DFT results

- 4H-SiC(000-1) (top C atoms each bonded to one H) after replacing 12.2 H/nm² with Cl, removal of one surface atom as SiCl(g), 0.98 nm² cell: r2SCAN+rVV10 (remark: not checked against measurements; a rebuilt layer, which a real surface needn't reach; an upper bound; on the hexagonally stacked one of this polytype's two terraces) removal energy (at the easiest site found, with any ligands taken from the surface) 6.46 eV
- Ge(100)-(2×1) passivated with one H per dimer atom, in which 6.3 H/nm² have been swapped for F, removal of one surface atom as GeF4(g), 1.28 nm² cell: RPBE//r2SCAN+rVV10 (remark: not checked against measurements; an upper bound) removal energy (at the easiest site found, with any ligands taken from the surface) 2.51 eV